First-principles data

With r²SCAN, we obtain for strontium carbide-II a one-dimensional r.m.s. amplitude of vibration of strontium atoms at 298 K of 0.111 Å and a one-dimensional r.m.s. amplitude of vibration of carbon atoms at 298 K of 0.135 Å. With r²SCAN, we obtain for CsRe(H3PO4)(HPO4)2 in P-1 a one-dimensional r.m.s. amplitude of vibration of cesium atoms at 298 K of 0.183 Å, a one-dimensional r.m.s. amplitude of vibration of rhenium atoms at 298 K of 0.105 Å, a one-dimensional r.m.s. amplitude of vibration of hydrogen atoms at 298 K of 0.188 Å, a one-dimensional r.m.s. amplitude of vibration of phosphorus atoms at 298 K of 0.123 Å and a one-dimensional r.m.s. amplitude of vibration of oxygen atoms at 298 K of 0.150 Å. With r²SCAN, we obtain for ZnV2S4 in Ima2 a one-dimensional r.m.s. amplitude of vibration of zinc atoms at 298 K of 0.089 Å, a one-dimensional r.m.s. amplitude of vibration of vanadium atoms at 298 K of 0.077 Å and a one-dimensional r.m.s. amplitude of vibration of sulfur atoms at 298 K of 0.079 Å. Calculations on Sr2Bi2O7 in Imma with r²SCAN yield a one-dimensional r.m.s. amplitude of vibration of strontium atoms at 298 K of 0.098 Å, a one-dimensional r.m.s. amplitude of vibration of bismuth atoms at 298 K of 0.060 Å and a one-dimensional r.m.s. amplitude of vibration of oxygen atoms at 298 K of 0.096 Å. With r2SCAN+U, we obtain for Mg6NiMnO8 in P4/mmm a one-dimensional r.m.s. amplitude of vibration of magnesium atoms at 298 K of 0.065 Å, a one-dimensional r.m.s. amplitude of vibration of nickel atoms at 298 K of 0.061 Å, a one-dimensional r.m.s. amplitude of vibration of manganese atoms at 298 K of 0.063 Å and a one-dimensional r.m.s. amplitude of vibration of oxygen atoms at 298 K of 0.065 Å. Calculations on chenite Pb4Cu(SO4)2(OH)6 with r²SCAN yield a one-dimensional r.m.s. amplitude of vibration of lead atoms at 298 K of 0.116 Å, a one-dimensional r.m.s. amplitude of vibration of copper atoms at 298 K of 0.108 Å, a one-dimensional r.m.s. amplitude of vibration of hydrogen atoms at 298 K of 0.176 Å, a one-dimensional r.m.s. amplitude of vibration of sulfur atoms at 298 K of 0.113 Å and a one-dimensional r.m.s. amplitude of vibration of oxygen atoms at 298 K of 0.137 Å. With r²SCAN, we obtain for orthorhombic nickel hydrogencyanamide (NiC2N4H2) in Pnnm a one-dimensional r.m.s. amplitude of vibration of nickel atoms at 298 K of 0.096 Å, a one-dimensional r.m.s. amplitude of vibration of carbon atoms at 298 K of 0.102 Å, a one-dimensional r.m.s. amplitude of vibration of nitrogen atoms at 298 K of 0.114 Å and a one-dimensional r.m.s. amplitude of vibration of hydrogen atoms at 298 K of 0.166 Å. With r²SCAN, we obtain for Sc2IrO6 in P42/mnm a one-dimensional r.m.s. amplitude of vibration of scandium atoms at 298 K of 0.070 Å, a one-dimensional r.m.s. amplitude of vibration of iridium atoms at 298 K of 0.051 Å and a one-dimensional r.m.s. amplitude of vibration of oxygen atoms at 298 K of 0.078 Å. With r²SCAN, we obtain for tetragonal CaMgSe2 in P4/mmm a one-dimensional r.m.s. amplitude of vibration of calcium atoms at 298 K of 0.091 Å, a one-dimensional r.m.s. amplitude of vibration of magnesium atoms at 298 K of 0.139 Å and a one-dimensional r.m.s. amplitude of vibration of selenium atoms at 298 K of 0.104 Å. With r2SCAN+rVV10, we obtain for hexagonal Sr4OBr6 in P6_3mc a one-dimensional r.m.s. amplitude of vibration of strontium atoms at 298 K of 0.119 Å, a one-dimensional r.m.s. amplitude of vibration of oxygen atoms at 298 K of 0.105 Å and a one-dimensional r.m.s. amplitude of vibration of bromine atoms at 298 K of 0.130 Å. Calculations on hexagonal ErRhSn in P-62m with r²SCAN yield a one-dimensional r.m.s. amplitude of vibration of erbium atoms at 298 K of 0.085 Å, a one-dimensional r.m.s. amplitude of vibration of rhodium atoms at 298 K of 0.089 Å and a one-dimensional r.m.s. amplitude of vibration of tin atoms at 298 K of 0.083 Å. Calculations on monoclinic FePSe in P2_1/c with r²SCAN yield a one-dimensional r.m.s. amplitude of vibration of iron atoms at 298 K of 0.051 Å, a one-dimensional r.m.s. amplitude of vibration of phosphorus atoms at 298 K of 0.061 Å and a one-dimensional r.m.s. amplitude of vibration of selenium atoms at 298 K of 0.055 Å. Calculations on Al3BC3 in P63cm with r²SCAN yield a one-dimensional r.m.s. amplitude of vibration of aluminum atoms at 298 K of 0.066 Å, a one-dimensional r.m.s. amplitude of vibration of boron atoms at 298 K of 0.071 Å and a one-dimensional r.m.s. amplitude of vibration of carbon atoms at 298 K of 0.066 Å. With r²SCAN, we obtain for fcc Ca in Fm-3m a one-dimensional r.m.s. amplitude of vibration of calcium atoms at 298 K of 0.153 Å. With r²SCAN, we obtain for orthorhombic La2Rh3Si5 in Ibam a one-dimensional r.m.s. amplitude of vibration of lanthanum atoms at 298 K of 0.070 Å, a one-dimensional r.m.s. amplitude of vibration of rhodium atoms at 298 K of 0.073 Å and a one-dimensional r.m.s. amplitude of vibration of silicon atoms at 298 K of 0.080 Å. With r²SCAN, we obtain for tetragonal ordered CdGe0.5Si0.5P2 in I-4 a one-dimensional r.m.s. amplitude of vibration of cadmium atoms at 298 K of 0.110 Å, a one-dimensional r.m.s. amplitude of vibration of germanium atoms at 298 K of 0.084 Å, a one-dimensional r.m.s. amplitude of vibration of silicon atoms at 298 K of 0.083 Å and a one-dimensional r.m.s. amplitude of vibration of phosphorus atoms at 298 K of 0.088 Å.